Calculated properties

crystal & space group & functional & remark & mean distance from the Y site to its first shell of neighbours [Å] \\
\hline
YAlO$_{3}$ (yttrium orthoaluminate) & R3 & DFT (PBE) & doubtful: the result may have an error that comes from the set-up or the analysis & 2.242 \\
YGaAl$_{2}$O$_{6}$ & Pm & DFT (PBEsol) & - & 2.209 \\
LaY$_{3}$O$_{6}$ & Pm & DFT (PBE) & - & 2.351 \\